When SnSc3Te2 [Immm] is calculated with HSE06, the bulk modulus is 67 GPa.
We ran MACE-MPA-0+D3(BJ) (machine-learned potential) on Mg2Al2S3Te2 [P-3m1] and found that its bulk modulus is 40 GPa.
We ran PET-OMAD-S (machine-learned potential) on K2Na2SeTe [P4mm] and found that its bulk modulus is 18 GPa.
When Na2BaP2 [I4/mmm] is calculated with PET-MAD-S 1.6 (machine-learned potential), the bulk modulus is 38 GPa.
We ran LDA on KTaO3 [Pm-3m] (started as P4mm) and found that its bulk modulus is 220 GPa. Measurements on KTaO3 (Pm-3m) find a bulk modulus of 230 GPa.
When TaMo2SiC4 [P3m1] is calculated with HSE06, the bulk modulus is 233 GPa.
When TiHfSb [P4/nmm] is calculated with PBEsol, the bulk modulus is 132 GPa.
We ran PBEsol on AlGa2Ta [I-4m2] and found that its bulk modulus is 144 GPa.
When Ni3InSn2 [P6/mmm] is calculated with PET-OMat-S (machine-learned potential), the bulk modulus is 113 GPa.
When CaAu2AgZn2 [P-3m1] is calculated with BEEF-vdW, the bulk modulus is 58 GPa.
We ran PET-MAD-S 1.6 (machine-learned potential) on AuCa2N [R-3m] and found that its bulk modulus is 61 GPa.
When NaAgO [Cmme] is calculated with MACE-MPA-0 (machine-learned potential), the bulk modulus is 44 GPa.